transition state for gas-phase ligand exchange between Sn(CH3)4 and GeH4 to give SnH(CH3)3 and GeH3CH3, singlet path by ωB97X-D3(BJ) => forming Ge–C bond length 2.33 Å, forming-bond Ge-C Mayer BO 0.51